[DFT-r2SCAN] intermetallic Sc2HfGa9 [P4/mmm]: worst-axis ρ0λ = 12.5 ×10⁻¹⁶ Ω m²
[DFT-r2SCAN] intermetallic Sc2WMn3 [C2/m]: V/N = 17 Å³/atom
[r²SCAN+U] CaCrSiO5 [C2/c]: computed min. direct gap = 0.20 eV
[DFT-r2SCAN] Ca2AcNbO6 [Pc]: ⟨V_Bader⟩(Ca) = 11.8 Å^3, ⟨V_Bader⟩(Ac) = 21.0 Å^3, ⟨V_Bader⟩(Nb) = 8.8 Å^3, ⟨V_Bader⟩(O) = 14.5 Å^3
[DFT-r2SCAN] L12 MgAg3 [Pm-3m]: real permittivity ε′ at 633 nm = -15, imaginary permittivity ε″ at 633 nm = 1.5
[r²SCAN+rVV10] titanium tin selenide TiSnSe4 [C2/m]: imaginary dielectric function ε2 (interband only) at 0.5 eV = 2.3, imaginary dielectric function ε2 (interband only) at 0.75 eV = 6.3, imaginary dielectric function ε2 (interband only) at 1 eV = 14, imaginary dielectric function ε2 (interband only) at 1.25 eV = 12, imaginary dielectric function ε2 (interband only) at 1.5 eV = 8.3, imaginary dielectric function ε2 (interband only) at 2 eV = 8.8
[DFT-r2SCAN] Au2Am(SO4)4 [C2/m]: me* along b = 9.3 mₑ, effective mass of electrons in the [101] direction = 10 mₑ
[DFT-r2SCAN] intermetallic LaZn2Ga [Amm2]: Ga 4s orbital occupancy per atom = 1.2, centroid of the occupied Ga 4s PDOS (EF = 0) = -6.39 eV, Ga 4p orbital occupancy per atom = 2.6, centroid of the occupied Ga 4p PDOS (EF = 0) = -2.52 eV
[DFT-r2SCAN] yttrium palladium silicide Y3PdSi3 [C2/m]: plasma energy = 2.33 eV, Fermi-surface rms average of vF = 3.12 ×10⁵ m/s, ρ0 × λ = 30.2 ×10⁻¹⁶ Ω m², minimum unscreened plasma frequency = 2.02 eV, maximum plasma frequency = 2.77 eV, ρλ along the most favorable axis = 21.9 ×10⁻¹⁶ Ω m²
[DFT-r2SCAN] intermetallic Sc3Co2Sn4 [C2/m]: V/N = 20 Å³/atom
[r²SCAN+rVV10] lanthanum aluminum sulfide La3AlS6 [Cmc21]: bulk-to-shear modulus ratio = 2.57, longitudinal acoustic velocity = 4.89 km s⁻¹, transverse sound velocity = 2.47 km s⁻¹, average acoustic velocity = 2.77 km s⁻¹, Debye temperature = 279 K, lower limit of lattice thermal conductivity = 0.63 W m⁻¹ K⁻¹
[r²SCAN+rVV10] Y2Sb2O [C2/m]: stiffness coefficient c46 = -8.7 GPa